Simulation summary

Ru2Co4PtGeSi4 (I4mm) was studied in MS1, where its net spin moment equals 0.28 μB per atom. Ta5Nb2 (I4/mmm, no. 139) was studied in rSCAN, where its near-Fermi-level density of states (DOS, window half-width ≈ 0.2 eV) equals 1.329 states/eV per atom. Within DFT-PBEsol, Au2TeS (Cmc21) (remark: doubtful) is found to have an avg. NN distance r_NN of 2.514 Å, a unit-cell edge length a of 3.947 Å and a unit cell dimension b of 11.74 Å. Within DFT (LDA), ScPb2TaO6 (P4/mmm) (remark: doubtful: it includes the strain energy of another functional's geometry) is found to have a heat of formation of -2.63 eV/atom. Within DFT-r2SCAN, ScNi2Si3 (I4/mmm, no. 139) is found to have a unit-cell edge length a of 3.784 Å, a length of lattice vector c of 23.55 Å, a volumetric mass density of 4.859 g/cm3, an avg. NN distance r_NN of 2.344 Å, a shortest Sc–neighbor distance in the first coordination shell of 2.869 Å and a d_max from Sc to its first coordination shell of 3.026 Å. MnSnCl6 (P312) was studied in DFT-r2SCAN (remark: not the ground state), where its m_e* equals 0.38 m_e. Within DFT-r2SCAN, Nb8Fe (Fmmm, no. 69) (pressure: 8 GPa) is found to have a near-Fermi-level density of states (DOS, window half-width ≈ 0.2 eV) of 0.917 states/eV per atom. Within DFT-r2SCAN, NbAu2 (Fd-3m, no. 227) is found to have a volumetric mass density of 14.90 g/cm3, an avg. NN distance r_NN of 2.831 Å, a unit-cell edge length a of 7.572 Å and an average distance from the Au site to its 6 nearest neighbors of 2.677 Å.